Calculated properties

am-InGaZnO4, O atom (neighbours Ga at 1.93 Å (which has 3 O), In at 2.18 Å (6 O), In at 2.18 Å (5 O), In at 2.23 Å (4 O); 2.77 Å from the defect) at an O vacancy holding one H (charge 0; as H on metal; the missing O was bonded to 2 In and 1 Ga; nearest metals Ga at 2.1 Å, Ga at 2.3 Å, In at 2.5 Å, In at 2.7 Å and In at 3.4 Å); HSE06 on r2SCAN geometries (remark: not checked against measurements; a learned potential made the glass; it may ionize in a larger cell; this form is never the stable one in HSE06); contact hyperfine parameter for O-17 -92.0 MHz; smallest-magnitude principal value of the ¹⁷O hyperfine tensor -85.0 MHz; principal value of A(¹⁷O) with the second-largest magnitude -85.0 MHz; ¹⁷O HFC tensor principal value of greatest magnitude -106 MHz